First-principles data

[DFT (r2SCAN)] hexagonal Ni3Mn3AsP2 in P-6 (remark: not the ground state; doubtful: it includes the strain energy of another functional's geometry): energy of formation = -0.53 eV/atom
[PET-OMat-S (machine-learned potential)] WMo3Ir2Pt2 in Pmm2: energy of formation = -0.33 eV/atom
[DFT-PBE] Ti3Ta2Al11 in P4mm: energy of formation = -0.36 eV/atom
[WC] orthorhombic Sn2NiAg5 in Pmm2 (remark: doubtful: it includes the strain energy of another functional's geometry): energy of formation = 0.01 eV/atom
[DFT-PBE] monoclinic Al2InYN4 in Cm: energy of formation = -0.73 eV/atom
[r2SCAN+D4] rock-salt SiC in Fm-3m (remark: doubtful: it includes the strain energy of another functional's geometry): energy of formation = 0.43 eV/atom; vs experimental value: SiC (cubic, beta, F-43m): formation enthalpy -65.3 kJ/mol (298.15 K)
[MACE-MPA-0+D3(BJ) (machine-learned potential)] Ba2SrZr3O9 in Cmmm: energy of formation = -3.45 eV/atom
[PBE+U] monoclinic Fe5Li2Na6O10 in Cm: energy of formation = -1.64 eV/atom
[WC] orthorhombic thallium cadmium triiodide in Cmcm: energy of formation = -0.81 eV/atom
[PET-OMAD-S (machine-learned potential)] orthorhombic SnCN2 in Ima2: energy of formation = 0.65 eV/atom
[DFT-PBE] rhombohedral CuCoMn2Sb2 in R3m: energy of formation = -0.02 eV/atom
[AM05] rhombohedral ordered Hg0.4Zn0.6S0.4Se0.6 in R3m: energy of formation = -0.43 eV/atom
[PBE+U] CsK2VF7 in P4/mbm: energy of formation = -3.13 eV/atom
[DFT (LDA)] cubic SnAgLi2 in F-43m: energy of formation = -0.44 eV/atom
[MACE-MPA-0 (machine-learned potential)] orthorhombic Ti2LaKO6 in Amm2: energy of formation = -3.20 eV/atom
[DFT-PBE] Cs2ZrF4Cl2 in P4/mmm: energy of formation = -2.60 eV/atom
[DFT (r2SCAN)] orthorhombic Hf2ScKO6 in Amm2 (remark: doubtful): energy of formation = -3.36 eV/atom
[DFT (r2SCAN)] tetragonal NbZrHf2S8 in P-4m2 (remark: doubtful: it includes the strain energy of another functional's geometry): energy of formation = -1.31 eV/atom
[r2SCAN+D3(BJ)] monoclinic ScGaO3 in Cm: energy of formation = -2.90 eV/atom
[DFT-PBE] tetragonal ordered CuGa0.5Al0.5Te2 in I-4: energy of formation = -0.32 eV/atom
[MACE-MPA-0 (machine-learned potential)] monoclinic ordered GaP0.2As0.8 in Cm: energy of formation = -0.37 eV/atom
[DFT-PBE] hexagonal BiGaCr6 in P-6m2: energy of formation = 0.40 eV/atom
[DFT-PBE] trigonal Sc2GaN3 in P3m1 (remark: doubtful: it includes the strain energy of another functional's geometry): energy of formation = -1.21 eV/atom
[DFT (r2SCAN)] AuNi3Ag2Sn2 in Pmm2 (remark: doubtful: it includes the strain energy of another functional's geometry): energy of formation = 0.02 eV/atom